Computed values

Formula  System  Method  Remark  Ge-Cl distance at the transition state (a bond that the reaction forms, shorter of two) [Å]  Ge-Cl distance at the transition state (a bond that the reaction forms, longer of two) [Å]  Cl-Cl distance at the transition state (a bond that the reaction breaks) [Å]  Ge-Ge distance at the transition state (a bond that the reaction breaks) [Å]  Lower bound on the transition state's imaginary frequency [cm-1]
F/Ge(100)-(2×1) with F-Ge-Ge-F dimers  etch step (*Ge)2(*GeF)GeF + Cl2(g) → (*Ge)2GeClF + *GeClF (Cl2 breaking the Ge-Ge dimer bond), simulation box with 1.28 nm² in-plane area  r2SCAN+rVV10  a state is metallic, and so sensitive to the k-mesh  2.44  3.25  2.23  2.72  221